We ran r²SCAN+rVV10//rev-vdW-DF2 on the CHCHC* ⟶ C2H2* + C* dissociation on the Si-terminated (111) facet of TiSi2 (C54 phase) (remark: not checked against measurements; the surface itself rearranges) and found that its reaction energy for separately adsorbed reactants and products is -0.03 eV. When the reaction AlH(CH2CHCH2)* → Al(CH2CHCH2)* + H* on Al/Co-terminated CoAl(110) is calculated with RPBE//rev-vdW-DF2 (remark: this method puts whole depositions too far uphill), the reaction energy for separately adsorbed reactants and products is -0.52 eV. We ran r²SCAN+rVV10//rev-vdW-DF2 on splitting of chemisorbed SiH2Cl2 into adsorbed SiH2Cl and a chlorine adatom on Si-terminated NbSi2(10-12) (remark: not checked against measurements) and found that its reaction energy for separately adsorbed reactants and products is -0.79 eV. When *WO2I → *WOI + *O over W(110) is calculated with r²SCAN+rVV10//rev-vdW-DF2 (remark: this method puts whole depositions too far uphill), the reaction energy for separately adsorbed reactants and products is -1.13 eV. When Mo(NH)I* + H* → Mo(NH)* + HI* on the Mo/N-terminated β-Mo2N(001) surface is calculated with RPBE//rev-vdW-DF2 (remark: this method puts whole depositions too far uphill; the program warned about an electronic state), the reaction energy for separately adsorbed reactants and products is 2.63 eV. We ran rev-vdW-DF2//r²SCAN+rVV10 on the reaction Cl* + H* → HCl(g) (recombinative desorption) at the two atoms of one dimer (Si-Cl and C-H) on otherwise clean Si(001)-(2×1) surface (2.36 nm² simulation cell) (remark: not checked against measurements) and found that its reaction energy ΔE_r to the isolated products is 2.90 eV, its surface reaction energy excluding product desorption is 2.66 eV and its desorption energy of the volatile product is 0.24 eV. When Ru(CO)2* dissociation to Ru(CO)* + CO* over the Ru/Si-terminated CsCl-type RuSi(110) slab is calculated with r²SCAN+rVV10//rev-vdW-DF2 (remark: this method puts whole depositions too far uphill), the reaction energy for separately adsorbed reactants and products is 0.44 eV. When the reaction cyclo[C(CHCH)CCHCHCHCH]* + O* → cyclo[C(CCH)CCHCHCHCH]* + OH* on Ru(10-15) is calculated with optB88-vdW//rev-vdW-DF2 (remark: not checked against measurements), the reaction energy for separately adsorbed reactants and products is -0.02 eV. We ran r²SCAN+rVV10 on the reaction [C5H7O2]* + Ru(EtCp)2 → EtCp* + [C5H7O2]Ru(EtCp)* (Ru(EtCp)2 = bis(ethylcyclopentadienyl)ruthenium) at a full inhibitor layer of acetylacetone (enol) (bound by Hacac + OH* → C5H7O2* + H2O; 3.1 per nm²), less one molecule per cell, on amorphous Ta2O5 with 4.7×10¹⁴ OH/cm² (1.27 nm² periodic slab model) (remark: not checked against measurements; one patch of a glass that a learned potential made; the slab has a lower form) and found that its reaction energy before product desorption, relative to the separated reactants is 1.91 eV. We ran RPBE//rev-vdW-DF2 on the Langmuir–Hinshelwood step TaF* + H* → Ta* + HF* on Si-terminated TaSi2(10-12) (remark: this method puts whole depositions too far uphill) and found that its reaction energy for separately adsorbed reactants and products is 2.54 eV. We ran HSE06-D3(BJ)//r²SCAN+rVV10 on the etch step (*Si)SiF3 + *Si-F → *Si + *Si + SiF4(g) (SiF4 leaving, with a neighbour's F; once the site has reacted with 2 F2) on Si(111), with one F on each top Si atom (1.15 nm² cell) (remark: r2SCAN+rVV10 missed its lab check on desorption; an adsorbed atom starts beneath the surface) and found that its overall reaction energy to the desorbed products is -0.17 eV and its energy to desorb the gaseous product is 0.31 eV. When the reaction [C4H12NSi]H* + MoO2Cl2 → [C4H12NSi]MoO2Cl* + HCl at a full inhibitor layer of bis(dimethylamino)dimethylsilane (bound by SiMe2(NMe2)2 + 2 H* → SiC4H13N* + C2H7N; 2.0 per nm²) on amorphous WO3 with 4.1 OH/nm² (model of the native oxide on W) (1.46 nm² periodic slab model) is calculated with r²SCAN+rVV10 (remark: not checked against measurements; a product has no bond to the surface, and might desorb; one patch of a glass that a learned potential made; other bonds change too; the reference layer relaxed to a lower form), the reaction energy before product desorption, relative to the separated reactants is -0.49 eV and the reaction energy from the separated reactants to the separated products is -0.07 eV. We ran rev-vdW-DF2//r²SCAN+rVV10 on the reaction [CH2O3S]H* + RuO4 → [CH2O3S]ORuO2(OH)* at a full inhibitor layer of methanesulfonic acid (bound by MeSO3H + OH* → CH3SO3* + H2O; 0.7 per nm²) on methylated amorphous SiO2 (a model of SiOCH), with 2.8 Si-CH3 and 1.4 OH per nm² (1.45 nm² cell) (remark: not checked against measurements; one patch of a glass that a learned potential made; the slab may have a lower form) and found that its reaction energy before product desorption, relative to the separated reactants is -0.57 eV. We ran rev-vdW-DF2 on the reaction Mo((CH3)3CN)2(CH3)Cl* → Mo((CH3)3CN)2Cl* + CH3* on Mo(110) (remark: this method puts whole depositions too far uphill; a ligand is bound by another atom than usual) and found that its reaction energy for separately adsorbed reactants and products is -0.29 eV. When the reaction BuSH → C4H9S* + H* (by C-H scission; BuSH = butanethiol) on NiSi(010) without adsorbates, in the Pnma convention that takes b as the shortest axis (1.13 nm² periodic slab model) is calculated with RPBE//r²SCAN+rVV10 (remark: not checked against measurements; the slab has a lower form), the reaction energy before product desorption, relative to the separated reactants is 1.08 eV. We ran r²SCAN+rVV10 on the reaction Ru(EtCp)2 → C14H17Ru* + H* (by C-H scission; Ru(EtCp)2 = bis(ethylcyclopentadienyl)ruthenium) on Co (0001), bare (0.84 nm² periodic slab model) (remark: not checked against measurements) and found that its reaction energy before product desorption, relative to the separated reactants is -1.51 eV. When the dissociation of adsorbed EtCp into cyclo[C(CHCH3)CHCHCHCH]* and H* on the Rh(211) surface is calculated with optB88-vdW//rev-vdW-DF2 (remark: not checked against measurements), the reaction energy for separately adsorbed reactants and products is -0.31 eV. We ran rev-vdW-DF2//r²SCAN+rVV10 on the reaction O-H* + Ru(tmm)(CO)3 → O-Ru(CO)3(tmm·H)* (Ru(tmm)(CO)3 = tricarbonyl(trimethylenemethane)ruthenium) at a full inhibitor layer of (dimethylamino)trimethylsilane (bound by SiMe3(NMe2) + H* → SiC3H9* + C2H7N; 2.7 per nm²), less one molecule per cell, on Mo native oxide, modeled as a-MoO3 with 4.1 OH/nm² (1.46 nm² periodic slab model) (remark: not checked against measurements; one patch of a glass that a learned potential made) and found that its reaction energy before product desorption, relative to the separated reactants is -0.78 eV. When the reaction [C4H9S]* + Mo(PhEt)2 → [C4H9S]Mo(PhEt)* + PhEt (Mo(PhEt)2 = bis(ethylbenzene)molybdenum) at a full inhibitor layer of butanethiol (bound by BuSH → C4H9S* + ½ H2; 5.6 per nm²), less one molecule per cell, on clean (100)-oriented TiN surface (1.78 nm² periodic slab model) is calculated with optB88-vdW//r²SCAN+rVV10 (remark: not checked against measurements; a product has no bond to the surface, and might desorb; a structure isn't fully relaxed; the reference layer relaxed to a lower form), the reaction energy from the separated reactants to the separated products is 1.33 eV. When H loss from cyclo[CH(O)CH2CH2CHCHCH2CH2CH]* to the surface, giving cyclo[CCH2CH2CHCH(O)CH2CH2CH]* + H*, on Ir(211) is calculated with optB88-vdW//rev-vdW-DF2 (remark: not checked against measurements), the reaction energy for separately adsorbed reactants and products is -0.59 eV. When the reaction AcOH → OAc* + H* (by O-H scission, opening one of the surface's Si-N bonds; AcOH = acetic acid) on a-Si3N4 with 4.3 NH2/nm² and 4.3 NH/nm² (1.16 nm² periodic slab model) is calculated with ωB97M-V//r²SCAN+rVV10 (remark: not checked against measurements; its edge-sharing tetrahedra may be unusually reactive; one patch of a glass that a learned potential made; the slab has a lower form), the reaction energy before product desorption, relative to the separated reactants is -1.25 eV. When the ring-opening step C6(ring, ad) → C6(chain, ad) on the Si-terminated Mo3Si(110) slab (chain-C6: a chain of bare carbon atoms, ring-C6: a ring of bare carbon atoms) is calculated with RPBE//rev-vdW-DF2 (remark: not checked against measurements), the reaction energy for separately adsorbed reactants and products is -0.70 eV. When MoO2Cl* → MoO2* + Cl* on the Si-terminated tetragonal MoSi2(112) surface is calculated with r²SCAN+rVV10//rev-vdW-DF2 (remark: this method puts whole depositions too far uphill; the surface itself rearranges), the reaction energy for separately adsorbed reactants and products is -0.41 eV. When the reaction CoCp(CO)2* → Co(CO)2* + (Cp)* on Co/Si-terminated CoSi2(110) is calculated with rev-vdW-DF2 (remark: this method puts whole depositions too far uphill), the reaction energy for separately adsorbed reactants and products is -0.62 eV.